DFT results

DFT (PBE) run on Ca2 Cl1 Fe1 O3, 2D sheet, biaxial strain ε∥ = +1% finished: density of states within about 0.2 eV of the Fermi energy = 0.321 states/eV per atom, electron spin polarization in an energy window around EF = -69.22 %, highest spin magnetic moment among all atomic sites = 3.456 μ_B, mean in-plane 2D stress (positive = tensile) = 2.901 N/m
BLYP run on Bi1 Hg1 O2 in P63/mmc, pressurized to 6 GPa finished: density of states within about 0.2 eV of the Fermi energy = 0.466 states/eV per atom
DFT-LDA run on In1 Sb2 Tl1 in P4/mmm, lattice parameters set to TlInBi2 values finished: density of states within about 0.2 eV of the Fermi energy = 0.475 states/eV per atom, ⟨vF⟩ = 8.304 10⁵ m/s
DFT-LDA run on PbI4 in P-43m finished: density of states within about 0.2 eV of the Fermi energy = 0.950 states/eV per atom
DFT (PBE) run on CoNiTe2 in P-3m1, +2% uniaxial strain along [0001], other dimensions held finished: density of states within about 0.2 eV of the Fermi energy = 0.817 states/eV per atom, ⟨vF⟩ = 3.229 10⁵ m/s, ΔE vs. the undeformed cell = 3.452 meV atom⁻¹, σ_uniaxial (tensile > 0) = 2.991 GPa
DFT-LDA run on Au1 In3 Sn1 in Cm, lattice parameters set to In3CuSn values finished: density of states within about 0.2 eV of the Fermi energy = 0.349 states/eV per atom
r2SCAN+rVV10 run on Mo1 Ru1 in P4/mmm, lattice parameters set to TaRu values finished: density of states within about 0.2 eV of the Fermi energy = 1.595 states/eV per atom, ⟨vF⟩ = 4.046 10⁵ m/s
PBE+D3 run on Ga2 Na2 Se3 Te1 in P3m1 finished: density of states within about 0.2 eV of the Fermi energy = 0.204 states/eV per atom
DFT (PBEsol) run on As2 Nb3 Si4 in C222 finished: density of states within about 0.2 eV of the Fermi energy = 0.332 states/eV per atom
DFT (PBEsol) run on Mo1 N2 Ti1 in R-3m finished: density of states within about 0.2 eV of the Fermi energy = 0.552 states/eV per atom, ⟨vF⟩ = 5.386 10⁵ m/s
LAK run on Ag1 Co6 Ni1 in P-6m2 finished: density of states within about 0.2 eV of the Fermi energy = 0.477 states/eV per atom, electron spin polarization in an energy window around EF = -50.49 %, highest spin magnetic moment among all atomic sites = 1.991 μ_B
r2SCAN meta-GGA run on P1 Ru1 Sc1 in P-62m, (0001) in-plane biaxial strain of +2% finished: density of states within about 0.2 eV of the Fermi energy = 0.313 states/eV per atom
LAK run on C1 Si1 in Pmma finished: density of states within about 0.2 eV of the Fermi energy = 0.168 states/eV per atom, ⟨vF⟩ = 8.481 10⁵ m/s
DFT (PBEsol) run on Sn1 Sr1 Te3 in P63/mmc finished: density of states within about 0.2 eV of the Fermi energy = 0.685 states/eV per atom
SCC-DFTB (tight binding) run on Ag in Fm-3m, pressurized to 3 GPa finished: density of states within about 0.2 eV of the Fermi energy = 0.329 states/eV per atom, ⟨vF⟩ = 11.83 10⁵ m/s
WC run on C1 N2 Nb2 Ta1 in P-6m2 finished: density of states within about 0.2 eV of the Fermi energy = 0.397 states/eV per atom